Simulation summary

formula & case & method & average length of the Ca–N bonds [Å] & average length of the Ca–O bonds [Å] & mean bridged Ca-Ca distance [Å] & shortest intermolecular d(C···H) [Å] & smallest intermolecular H–H separation [Å] & smallest intermolecular C–C separation [Å] \\
\hline
solid Ca2(C9H21N2O)2(hmds)2 (C9H21N2O has SMILES CCC([O-])(CN(C)C)CN(C)C) & molecular crystal, space group Pbca, 4 formula units per primitive cell, hypothetical packing copied from the Sr analogue & rev-vdW-DF2 & 2.547 & 2.265 & 3.626 & 2.78 & 2.25 & 3.45 \\